First-principles data

Compound, Space group, Theory, Shear modulus (Hill average) [GPa], Young's modulus (Hill average) [GPa], Elastic constant C11 [GPa], Elastic constant C12 [GPa], Elastic constant C13 [GPa]
trigonal Al2AsBi, P3m1, r2SCAN, 32.29, 81.50, 104.2, 37.12, 26.50